Calculated properties

crystal & symmetry & system & method & remark & minimum stable charge q$_{min}$ [e] \\
\hline
wurtzite CdSe & - & point defect $\mathrm{Ni_{i}}$ & hybrid DFT (HSE06) & a lower state may be missing; a further charge may be stable; this method missed its lab check & 0.00 \\
Al$_{7}$BN$_{8}$ & #8 & point defect $\mathrm{Y_{B}}$, alloy with an ordered atomic arrangement & r2SCAN with HSE06 band edges & the carriers may be the host's own; a further charge may be stable & 0.00 \\
YAl$_{3}$N$_{4}$ & #8 & point defect $\mathrm{As_{N}}$, alloy with ordered site occupancy, 2a crystallographic site with 4 adjacent aluminum atoms, 2.02 Å away on average & DD-RSH-CAM & a lower state may be missing; a further charge may be stable & 0.00 \\
wurtzite CdS & P63mc & interstitial Al & hybrid DFT (HSE06) & a further charge may be stable; a lower state may be missing; this method missed its lab check & 0.00 \\
macedonite (PbTiO$_{3}$) & - & point defect $\mathrm{P_{O}}$, site 1b, first coordination shell 1 × Ti, average site–Ti distance 1.76 Å & hybrid DFT (HSE06) & not checked against measurements & -1 \\
ZnInGaO$_{4}$ & #160 & point defect $\mathrm{Mg_{Ga}}$ & hybrid DFT (HSE06) & a lower state may be missing; a further charge may be stable; not checked against measurements & -1 \\
monoclinic As2Se3 & P21/c & interstitial B & r2SCAN+rVV10 with HSE06 band edges & a lower state may be missing & -1 \\
anatase TiO$_{2}$ & - & point defect $\mathrm{Fe_{Ti}}$ & r2SCAN with HSE06 band edges & a charge may not be stable; a further charge may be stable; this method missed its lab check & -2 \\
bromellite (BeO) & - & point defect $\mathrm{Mg_{i}}$ & r2SCAN with HSE06 band edges & the carriers may be the host's own; a lower state may be missing; the guest may have taken a host atom's site; a further charge may be stable & 0.00 \\
MgO & Fm-3m & interstitial Pt & r2SCAN with HSE06 band edges & a lower state may be missing; a further charge may be stable & 0.00 \\
3C-SiC & #216 & point defect $\mathrm{Sr_{Si}}$ & DD-RSH-CAM & a charge may not be stable & -2 \\
sellaite (MgF$_{2}$) & - & point defect $\mathrm{Cl_{i}}$ & hybrid DFT (HSE06) & a lower state may be missing; a further charge may be stable; this method missed its lab check & -1 \\
ordered InAs$_{0.25}$P$_{0.75}$ & #215 & point defect $\mathrm{B_{i}}$, alloy with an ordered atomic arrangement & hybrid DFT (HSE06) & a lower state may be missing; this method missed its lab check & 0.00 \\
ZrO$_{2}$ & #29 & point defect $\mathrm{C_{Zr}}$ & hybrid DFT (HSE06) & a further charge may be stable & -2 \\
alpha-Ge & - & point defect $\mathrm{Pt_{Ge}}$ & hybrid DFT (HSE06) & a charge may not be stable; a further charge may be stable; this method missed its lab check & -2 \\
2H-WSe2 & P63/mmc & Si on Se's site & r2SCAN+rVV10 with HSE06 band edges & a charge may not be stable & -2 \\
ordered Sc$_{0.125}$Al$_{0.875}$N & #8 & point defect $\mathrm{As_{N}}$, alloy with ordered site occupancy, 2a crystallographic site with 4 adjacent aluminum atoms, 1.94 Å away on average & r2SCAN with HSE06 band edges & a further charge may be stable & 0.00 \\
h-BN & - & point defect $\mathrm{Ta_{B}}$ & r2SCAN+rVV10 with HSE06 band edges & a charge may not be stable & -2 \\
WO$_{3}$ & #14 & point defect $\mathrm{Ru_{W}}$ & DD-RSH-CAM & a charge may not be stable; a lower state may be missing & -4 \\
2H-WS2 & P63/mmc & Sc on W's site & r2SCAN+rVV10 with HSE06 band edges & a charge may not be stable; this method missed its lab check & -3 \\
wurtzite InN & P63mc & Cr on In's site & hybrid DFT (HSE06) & a further charge may be stable; this method missed its lab check & 0.00 \\
rutile SnO2 & P42/mnm & Er on Sn's site & hybrid DFT (HSE06) & a lower state may be missing; a further charge may be stable; not checked against measurements & -1 \\
ferroelectric LiTaO3 & R3c & Cu on Li's site & DD-RSH-CAM & a further charge may be stable; this method missed its lab check & 0.00 \\
A-La$_{2}$O$_{3}$ & - & point defect $\mathrm{Ar_{i}}$ & r2SCAN with HSE06 band edges & the carriers may be the host's own; a lower state may be missing; a further charge may be stable & 0.00 \\